CuGa3P2Se2 (space group P-4m2) by Boltzmann equation in r2SCAN => ratio of coherence conductivity κ$_c$ to total lattice thermal conductivity κ$_L$ at room temperature (BTE with the r2SCAN functional) 1.00 %, ratio of largest to smallest principal lattice thermal conductivity at room temperature from the phonon Boltzmann equation at the r²SCAN level 1.81, minimum over directions of the lattice thermal conductivity κ$_l$ at room temperature from r2SCAN Boltzmann transport 6.92 W m⁻¹ K⁻¹, mean phonon Γ/ω at room temperature (r2SCAN BTE) 1.30 %, average κ$_L$ at room temperature (BTE, r2SCAN) 10.65 W m⁻¹ K⁻¹
Sc$_2$SbS (space group Pnma, no. 62) by Ziman's formula (on r2SCAN's electron-phonon coupling, with PBEsol's spin-orbit correction) => temperature coefficient of the phonon-limited resistivity at room temperature 0.382 % per K
VW (space group Pm$\bar{3}$m, no. 221) by DFT-r2SCAN => net spin moment 0.0 μ_B/atom
Na$_3$Cd$_{11}$ (space group Immm, no. 71) by r2SCAN+rVV10, for the best-conducting or the mean polarisation => lowest plasmon energy for the most conductive or the average polarisation 8.08 eV
(101)-oriented ZrGeTe$_3$ surface (space group Pnma, no. 62) by DFT-r2SCAN => specific surface energy 0.1 J/m²
(10$\bar{1}$4)-oriented Nb$_2$Cr$_2$C$_3$ surface (space group R$\bar{3}$m, no. 166) by DFT-r2SCAN => specific surface energy 2.0 J/m²
Y$_4$O$_4$S$_3$ (space group Amm2, no. 38) by GLLB-SC => band gap calculated with the GLLB-SC functional 3.56 eV
ScPdSn (space group P$\bar{6}$2m, no. 189) by DFT-r2SCAN => net spin moment 0.0 μ_B/atom
hexagonal magnesium boronitride by AMSET without the carriers' screening of phonons (r2SCAN's bands fitted to HSE06's, with spin-orbit coupling) => fraction of hole scattering due to polar phonons in the pure crystal at 900 K 93 %, thermoelectric power factor (PF) anisotropy ratio, best/worst axis, with hole doping optimized for the best axis (AMSET, T = 900 K) 82.4, (S²σ)_max for hole doping along the highest-PF axis (AMSET, T = 900 K) 6.4 μW/(cm K²), p-type conductivity at p = 10¹⁹ cm⁻³ and 900 K (AMSET) 1 S/cm, μ$_p$ from AMSET at 900 K and 10¹⁹ holes/cm³ 1 cm²/(V s)
CoFe$_3$(PO$_4$)$_4$ (space group Pm, no. 6) by Boltzmann equation in r2SCAN+U => proportion of κ$_{lat}$ due to intermode phonon tunnelling at room temperature (Boltzmann transport, r²SCAN+U) 5.00 %, mean fractional linewidth ⟨Γ/ω⟩ at room temperature from the r2SCAN+U phonon Boltzmann equation 1.80 %
Sc$_8$O$_3$N$_2$ (space group C2/m, no. 12), no spin by DFT-r2SCAN => cell volume per atom 14 A^3/atom
GdGa (space group Cmcm) by DFT-r2SCAN => ρ$_{calc}$ 7.72 g/cm³, ΔE vs. competing phases -36 meV atom⁻¹, cohesive energy per atom 4.13 eV per atom, DOS at the Fermi level 0.65 per eV per atom
Sc$_2$RhIn (space group Fm$\bar{3}$m, no. 225) by r2SCAN+rVV10 => elastic shear modulus 33 GPa, tensile modulus 89 GPa
CuSnF$_6$ (space group P$\bar{1}$, no. 2) by r2SCAN+U (remark: the magnetic order is undecided) => maximum local magnetic moment 0.80 Bohr magnetons, magnetisation μ$_{0M}$ 0.00 T, energy gain of the FM state over the most stable alternative spin configuration 0.0 meV per magnetic atom
β-dizirconium oxide phosphate by the Bethe-Salpeter equation for an X-ray absorption spectrum (on r2SCAN's bands) => P K-edge XANES first-peak cross section (BSE) 0.28 Mb
lead metagermanate (space group R$\bar{3}$, no. 148), temperature: 300, mass of: Pb, mass: 118.7 by Boltzmann equation in r2SCAN+rVV10, with Pb's mass set to 118.7 => Tr(κ$_{ph}$)/3 at room temperature from the phonon Boltzmann equation at the r2SCAN level, with one atomic species assigned a different mass 14.24 W m⁻¹ K⁻¹, largest principal value of the r2SCAN BTE lattice thermal conductivity tensor at room temperature with the mass of one element artificially altered 20.27 W m⁻¹ K⁻¹, r2SCAN BTE phonon thermal conductivity κ$_{ph}$ in the direction of poorest heat conduction at room temperature, with one element assigned a different mass 2.17 W m⁻¹ K⁻¹, ratio of κ$_{ph}$ along the most conductive direction to that along the least conductive at room temperature with one element assigned a different mass (Boltzmann transport, r²SCAN meta-GGA) 9.34, isotopically pure average lattice thermal conductivity at room temperature (r2SCAN, BTE, one element's mass changed) 14.35 W m⁻¹ K⁻¹, r²SCAN BTE mode-averaged phonon linewidth normalized by frequency at room temperature with mass substitution on one element 1.23 %
Bi$_2$GeO$_5$ (space group Cmc2$_1$, no. 36) by r2SCAN+rVV10 => E$_{form}$ -1.6 eV per atom
CuMg$_2$GaS$_4$ (space group Pmn2$_1$, no. 31) by DFT-HSE06 => E$_{form}$ -1.1 eV per atom
V$_5$Ge$_3$ (space group P6$_3$/mcm, no. 193) by DFT-r2SCAN => ρ$_{calc}$ 6.85 g/cm³, ΔE vs. competing phases 39 meV atom⁻¹, cohesive energy per atom 4.76 eV per atom, DOS at the Fermi level 0.69 per eV per atom
Mg$_4$Nb$_6$O$_{19}$ (space group I23, no. 197) by r2SCAN+rVV10 => net spin moment 0.0 μ_B/atom
CaMo2O4 (space group Fd-3m) by r2SCAN+U => calculated E$_P$ at the smallest direct gap 0.00 eV, calculated optical absorption edge minus bandgap 0.64 eV, double refraction for 589 nm light 0.002, refractive index n (λ = 589 nm) 2.17
(110)-oriented Ga$_5$As$_3$Se$_3$ surface (space group Pmm2, no. 25) by r2SCAN+rVV10 => specific surface energy 0.8 J/m²
PbCrO(BO$_3$) (space group Pnma, no. 62) by Meep, on r2SCAN+U with the gap of HSE06 => wire-grid extinction ratio (ER) at λ = 193 nm 33.0 dB, wire-grid polarizer transmittance at 193 nm 20 %
PrRe$_4$Si$_2$ (space group Cmmm, no. 65) by DFT-PBEsol (remark: 4f levels left out) => calculated band gap E$_g$ 0.0 eV